{"compound": "baddeleyite-type hafnium dioxide", "system": "La_Hf center, defects of charge -1 at 1 × 10²⁰ cm⁻³, no scattering by free electrons or holes", "method": "HSE06 (partly with r2SCAN force constants) + T-matrix and Boltzmann transport", "remark": "the same calculation in r2SCAN missed its lab check on dopants that give free carriers; the host's anharmonic force constants fit less well than usual", "mean phonon-defect scattering rate from the mass change alone (1.5 THz) [ns⁻¹]": 0.059, "mean phonon-defect scattering rate from the mass change alone (2 THz) [ns⁻¹]": 0.21, "mean phonon-defect scattering rate from the mass change alone (3 THz) [ns⁻¹]": 1.8, "mean phonon-defect scattering rate from the mass change alone (4 THz) [ns⁻¹]": 7.2, "mean phonon-defect scattering rate from the mass change alone (6 THz) [ns⁻¹]": 11, "mean phonon-defect scattering rate from the mass change alone (8 THz) [ns⁻¹]": 11}
{"compound": "gaseous NiCl2(tmeda)", "system": "tmeda: tetramethylethylenediamine", "method": "PBE0-D3(BJ)", "Ni-Cl distance (centre to ligand) [Å]": 2.202, "Ni-N distance (centre to ligand) [Å]": 2.087, "intrinsic atomic orbital charge on the central Ni [e]": 1.17, "Bader charge on the central Ni [e]": 1.11}
{"compound": "a-WO3 surface (4.1 OH nm⁻²) representing the native oxide of tungsten", "system": "tricarbonyl(trimethylenemethane)ruthenium adsorbed on a full inhibitor layer of (dimethylamino)trimethylsilane (bound by SiMe3(NMe2) + H* → SiC3H9* + C2H7N; 2.7 per nm²), 1.46 nm² of surface per supercell", "method": "r2SCAN+rVV10", "remark": "one patch of a glass that a learned potential made", "shortest distance from the molecule's H to an inhibitor's H [Å]": 2.30, "height of the precursor's Ru above the undisturbed layer's top heavy atom [Å]": 2.1, "net Bader charge of the adsorbed molecule [e]": 0.00}
{"compound": "formation of SiH3SiH2SiH2* and HCl* from Si3H8* and Cl* on Si-terminated MoSi2(10-11) (hexagonal phase)", "method": "harmonic transition-state theory on RPBE//rev-vdW-DF2", "remark": "a lower path, on which other bonds change too, may exist", "log10 of the forward rate constant in s⁻¹ (200 °C, per site at unit coverages)": -5.2, "log10 of the forward rate constant in s⁻¹ (300 °C, per site at unit coverages)": -2.2, "log10 of the forward rate constant in s⁻¹ (400 °C, per site at unit coverages)": 0.0}